DFT results

GGA-PBEsol gives AlInMgO$_{4}$ (No. 160) (under 1.5 GPa pressure) a computed band gap of 2.62 eV.

DFT-LDA predicts that In$_{4}$S$_{2}$SeTe (No. 6) ((001) in-plane biaxial strain of -1.5%) (remark: doubtful: the gap is so narrow that the bands may be crossed or inverted) has a computed band gap of 0.14 eV.

RPBE predicts that HfNbCN (R3m) (-1% uniaxial strain along [0001]) has a computed band gap of 0.00 eV.

r²SCAN gives CsLaTi2S6 (P-6m2) a computed band gap of 0.00 eV.

HSE gives InScAl2O6 (P21/c) (-1% biaxial strain in the (001) plane) a computed band gap of 3.62 eV.

HSE06@PBE gives AsGa$_{3}$In$_{2}$N$_{4}$ (No. 1) a computed band gap of 1.12 eV.

DFT-LDA gives Cd$_{3}$In$_{2}$O$_{8}$Si (No. 8) a computed band gap of 0.15 eV.

r²SCAN predicts that AsGaInSb (No. 156) has a computed band gap of 0.00 eV.

HSE06@PBE gives monoclinic indium tantalate (lattice fixed to that of YTaO$_{4}$) a computed band gap of 4.83 eV.

HSE06@PBE gives Ba$_{2}$STe (No. 166) (+1.5% biaxial strain in (0001), no Poisson relaxation) a computed band gap of 2.40 eV.

GGA-PBE predicts that TaNbRu2 (P4/mmm) (-2.4% biaxial strain in the (001) plane) has a computed band gap of 0.00 eV.

LAK predicts that Pb$_{5}$SeTe$_{4}$ (No. 166) has a computed band gap of 1.09 eV.

r2SCAN+rVV10 predicts that BNa (No. 194) has a computed band gap of 0.00 eV.

GGA-PBE predicts that wurtzite SiGe (P63mc) has a computed band gap of 0.45 eV. Experimentally, Si0.5Ge0.5 (alloy, amorphous) has an optical gap of 1.45 eV (film, hydrogenated a-Si,Ge:H, about 50 at.% Ge, glow discharge, Tauc plot).

GGA-PBEsol predicts that ZnSe (zinc selenide) (No. 160) ((0001) in-plane biaxial strain of +1.5%) has a computed band gap of 1.11 eV. Experimentally, ZnSe (F-43m) has a band gap of 2.7 eV (p-type).

HSE gives Cd2SSe (P3m1) (+1.5% uniaxial strain along [0001]) a computed band gap of 1.74 eV.

HSE06@PBE gives CaF$_{4}$Sn (No. 129) a computed band gap of 4.42 eV.

GFN1-xTB (tight binding) predicts that As$_{2}$B$_{3}$GaN$_{2}$ (No. 25) (remark: doubtful: it relaxed to a cell whose proportions differ from the given one's by over 8%) has a computed band gap of 0.00 eV.

GW (G0W0@PBE) gives AsCaIMg (No. 25) a computed band gap of 2.02 eV.

SCAN predicts that Ga$_{2}$NP (No. 115) has a computed band gap of 0.00 eV.

HSE06@PBE gives Ge$_{2}$HfO$_{8}$Si (No. 5) a computed band gap of 6.07 eV.

HSE gives an atomically thin sheet of AuInTe$_{2}$ a computed band gap of 0.00 eV.

HSE06@PBE gives AlInGa2S6 (R3) (remark: doubtful: the step to a band edge, which was taken from another method's bands, may not hold here) a computed band gap of 1.86 eV.

GFN1-xTB (tight binding) predicts that CGe$_{2}$Si$_{9}$ (No. 156) ((0001) in-plane biaxial strain of +1.6%) has a computed band gap of 0.00 eV.